Calculated properties

According to DFT-HSE06, orthorhombic Pb4Se2STe [Cmmm] has a calculated electronic band gap of 0.68 eV.
At the WC level, AuCu5 [P-62m] shows a calculated electronic band gap of 0.00 eV.